crystal; symmetry; functional; interband ε2 (0.5 eV); interband ε2 (0.75 eV); interband ε2 (1 eV); interband ε2 (1.25 eV); interband ε2 (1.5 eV); interband ε2 (2 eV)
NiCaSr₂Ba; No. 123; r2SCAN; 36; 27; 20; 20; 15; 9.1